DFT results

formula  case  theory  remark  conduction-band offset from the electrode Fermi level (P away from the interface) [eV]  Schottky barrier for electrons ΦBn (P toward the contact) [eV]  p-type Schottky barrier with polarisation pointing away from the interface [eV]  p-type SBH (polarization into the interface) [eV]
ferroelectric o-phase (Pca21) ZrO2 (001) layer between two grounded Mo (110) contacts  8 cation planes thick, bcc Mo strained to fit the film, abrupt single-domain model, polarization counted from cubic fluorite, with 1/2 O added for each outermost cation at its top interface, polarized toward the top interface  TASK on r2SCAN+rVV10 geometries  the same calculation in HSE06 missed its lab check  1.69  1.66  3.43  3.46
MFM capacitor at V = 0 (film: Pca21 Hf0.5Zr0.5O2 (001), both electrodes: IrO2 (100) with O termination)  8 cation planes thick, ordered alloy, rutile IrO2 strained to fit the film, abrupt single-domain model, polarization counted from cubic fluorite, with 1 O added for each outermost cation at its top interface, polarized toward the top interface  spin-polarized r2SCAN+rVV10 on geometries relaxed without spin  the same calculation in HSE06 missed its lab check; carriers spilled into the film in r2SCAN+rVV10, so barriers and fields reflect a pinned band edge, not the interface  3.71  5.12  0.95  -0.46
ferroelectric o-phase (Pca21) Hf0.5Zr0.5O2 (001) layer between two grounded W (110) contacts  8 cation planes thick, ordered alloy, bcc W strained to fit the film, abrupt single-domain model, polarization counted from cubic fluorite, with Zr in place of all the outermost cations at its top interface, polarized away from the top interface  PBEsol with a finer k-mesh on r2SCAN+rVV10 geometries  the same calculation in HSE06 missed its lab check  1.37  1.77  2.68  2.28
short-circuited Cr(001)/wurtzite AlN(0001)/Cr(001) capacitor  sharp-interface monodomain model, 8 cation planes, Cr (bcc, Im-3m) strained to the film's in-plane cell  HSE06 band edges on the r2SCAN+rVV10 line-up  this method missed its lab check; sensitive to spin  2.44  2.45  3.23  3.22
short-circuited Rh(111)/wurtzite Al0.86Sc0.14N(0001)/Rh(111) capacitor  single-domain film of 8 cation layers, minority cations ordered in zigzag chains, sharp interfaces, fcc Rh electrodes strained to the film lattice  RPBE on r2SCAN+rVV10 geometries  the same calculation in HSE06 missed its lab check  2.01  2.10  1.50  1.40
a shorted capacitor of tetragonal (P4mm) PbTiO3 (001) on SrO-ended SrRuO3(001) and under Pd(001)  17 cation planes thick, ending in TiO2, cubic perovskite SrRuO3 and fcc Pd strained to fit the film, abrupt single-domain model, polarized toward the top interface  HSE06 band edges on the r2SCAN+rVV10 line-up  this method missed its lab check; sensitive to spin; a band edge is near the Fermi level in r2SCAN+rVV10, so carriers may spill into the film  1.91  0.52  0.91  2.29
short-circuited Mo(110)/wurtzite Al0.67Sc0.33N(0001)/Mo(110) capacitor  8 cation planes thick, ordered alloy with zigzag chains of the rarer cation, bcc Mo strained to fit the film, abrupt single-domain model, with Nb in place of the metal of the electrode's first plane at its top interface, polarized away from the top interface  RPBE on r2SCAN+rVV10 geometries  the same calculation in HSE06 missed its lab check  0.59  1.30  2.43  1.71
tetragonal P4mm PbZr0.5Ti0.5O3(001) ferroelectric capacitor with Cr(001) electrodes under short-circuit boundary conditions  17 cation planes thick, ending in (Zr,Ti)O2, ordered alloy, bcc Cr strained to fit the film, abrupt single-domain model  HSE06 band edges on the r2SCAN+rVV10 line-up  this method missed its lab check; carriers spilled into the film in r2SCAN+rVV10, so barriers and fields reflect a pinned band edge, not the interface  0.92  0.20  2.62  3.35